Al2LaO6Y (P4/mmm), 2/2 SL by DSH → calculated band gap E_g 5.46 eV
GeO4Sn (P-421m), 2/2 SL by B3PW91 → calculated band gap E_g 3.27 eV